DFT results

- ScAlO3 (C2/m), (100) surface: the study of adsorption in HSE06 (starting from r2SCAN's structures) fluorine adsorption energy calculated with the HSE06 hybrid functional 2.49 eV